DFT results

Crystal & Space group & Functional & Density of states within about 0.2 eV of the Fermi level [states/eV per atom] \\
\hline
LaTaSbO$_6$ & P312 & PBEsol+U+SOC & 0.455 \\